First-principles data

Task: estimate the r²SCAN with HSE06 band edges result for a vacant silicon site in BeSiAsP [#9] (remark: further charges may be stable).
Answer: (1+/2+) CTL above the VBM 0.22 eV, (1+/2+) CTL below the CBM 1.49 eV, (0/1+) CTL above the VBM 0.67 eV, (0/1+) CTL below the CBM 1.04 eV, (2-/0) CTL above the VBM 1.59 eV and (2-/0) CTL below the CBM 0.12 eV

Q: What does HSE06 hybrid DFT give for substitutional silicon on the gallium site in La2GaN3 [#15]?
A: The (0/1+) CTL above the VBM is 2.61 eV and the (0/1+) CTL below the CBM is 0.01 eV.

Task: estimate the HSE06 hybrid DFT result for the tellurium self-interstitial in K2Te [#225].
Answer: (0/2+) CTL above the VBM 0.46 eV, (0/2+) CTL below the CBM 2.54 eV, (1-/0) CTL above the VBM 2.16 eV, (1-/0) CTL below the CBM 0.83 eV, (2-/1-) CTL above the VBM 2.20 eV and (2-/1-) CTL below the CBM 0.80 eV

Q: What does r²SCAN+rVV10 with HSE06 band edges give for Zr on Nd's site in KNdS2 [R-3m] (remark: further charges may be stable; 4f levels left out)?
A: The (0/1+) CTL above the VBM is 2.53 eV and the (0/1+) CTL below the CBM is 0.59 eV.

Task: estimate the r²SCAN with HSE06 band edges result for an indium-on-nitrogen antisite in Mg2InPN4 [#31] (site 4b, x/a = 0.21, y/b = 0.82, z/c = 0.1) (remark: further charges may be stable).
Answer: (1+/2+) CTL above the VBM 2.31 eV, (1+/2+) CTL below the CBM 0.91 eV, (0/1+) CTL above the VBM 2.39 eV, (0/1+) CTL below the CBM 0.82 eV, (1-/0) CTL above the VBM 3.10 eV and (1-/0) CTL below the CBM 0.12 eV

Task: estimate the r²SCAN+rVV10 with HSE06 band edges result for the bromine self-interstitial in ZnBr2 [#142].
Answer: (0/1+) CTL above the VBM 1.83 eV, (0/1+) CTL below the CBM 2.68 eV, (1-/0) CTL above the VBM 2.12 eV and (1-/0) CTL below the CBM 2.39 eV

Q: What does HSE06 hybrid DFT give for Mg on Al's site in GaAl3Sb4 [P-43m]?
A: The (1-/0) CTL above the VBM is 0.04 eV and the (1-/0) CTL below the CBM is 1.08 eV.

Task: estimate the DD-RSH-CAM result for substitutional silicon on the aluminum site in CdAlAsSe [#160].
Answer: (0/1+) CTL above the VBM 2.32 eV and (0/1+) CTL below the CBM 0.02 eV